Computed values

crystal, case, theory, remark, "log10 of the net rate per site in s⁻¹, ignoring competing reactions (150 °C)", "log10 of the net rate per site in s⁻¹, ignoring competing reactions (250 °C)", "log10 of the net rate per site in s⁻¹, ignoring competing reactions (350 °C)"
"W (110), bare", "reaction [S]* + HfCp2Me2 → Me* + [S]Hf(C5H5)2Me* (HfCp2Me2 = bis(cyclopentadienyl)dimethylhafnium) at a full inhibitor layer of butanethiol (bound by BuSH → C4H9* + S* + ½ H2; 2.7 per nm²), A = 1.48 nm², P = 10 Pa", transition-state theory on rev-vdW-DF2//r2SCAN+rVV10, "not checked against measurements; from a constrained structure, not a true saddle; the product can fall back, so it assumes a further step that takes 1 s; the separated products may be too high; with estimated vibrations", -23.3, -22.1, -21.3